Q: What does DFT-LDA give for Mg_Ni (q = 0) in MgScNi4 (F-43m, cubic) (simulation box of 24 atoms)?
A: The density of states within about 0.4 eV of the Fermi level is 0.744 states/eV per atom.

Task: estimate the AM05 result for Mg3Rh2PdIn3 (P-62m).
Answer: density of states within about 0.4 eV of the Fermi level 0.451 states/eV per atom

Task: estimate the GGA-PBEsol result for V_Ir (q = 0) in ordered Sr0.5Ca0.5IrSi (P4mm, tetragonal) (simulation box of 24 atoms).
Answer: density of states within about 0.4 eV of the Fermi level 0.525 states/eV per atom

Q: What does r²SCAN give for Sr_In (q = 0) in Sr6ZnIn (C2/m, monoclinic) (simulation box of 32 atoms) (remark: doubtful: the average over energy may be far from the value at the Fermi level itself, and can even change the other way)?
A: The density of states within about 0.4 eV of the Fermi level is 0.960 states/eV per atom.